* film of cubic BeS (100) on monoclinic Ag2SiS3 (001): r2SCAN+rVV10 with HSE06 band edges valence band step from Ag2SiS3 to BeS 0.33 eV, conduction band step from Ag2SiS3 to BeS 1.90 eV
* film of tetragonal AgAlTe2 (110) on cubic AlSb (110): r2SCAN+rVV10 with HSE06 band edges (remark: not checked against measurements) valence band step from AlSb to AgAlTe2 -0.50 eV, conduction band step from AlSb to AgAlTe2 -0.09 eV
* film of orthorhombic LaFeO3 (001) on hexagonal Si3N4 (10-10): r2SCAN+rVV10 with HSE06 band edges valence band step from Si3N4 to LaFeO3 -1.62 eV, conduction band step from Si3N4 to LaFeO3 -3.75 eV
* film of cubic GaAs (110) on tetragonal CuGaSe2 (110): HSE06 hybrid DFT valence band step from CuGaSe2 to GaAs 0.28 eV
* F-43m CdSe(100) on I4/mmm Sr3Ti2O7(001): r2SCAN+rVV10 with HSE06 band edges valence band step from Sr3Ti2O7 to CdSe 0.95 eV, conduction band step from Sr3Ti2O7 to CdSe -1.12 eV
* film of cubic Ge (100) on cubic Si (100), coincidence cell 2: r2SCAN+rVV10 with HSE06 band edges valence band step from Si to Ge 0.82 eV [measured: the interface of Si with Ge: valence band offset 0.83 eV (Ge's edge is the higher, (100) face, pseudomorphic, strained Ge on Si substrate, X-ray photoelectron spectroscopy)]
* R-3m Al4C3(0001) on Fdd2 PdF4(110): r2SCAN+rVV10 with HSE06 band edges valence band step from PdF4 to Al4C3 2.10 eV, conduction band step from PdF4 to Al4C3 1.29 eV
* Fm-3m RbI(110) on R-3m RbLaS2(10-14): r2SCAN+rVV10 with HSE06 band edges valence band step from RbLaS2 to RbI -0.67 eV, conduction band step from RbLaS2 to RbI 0.51 eV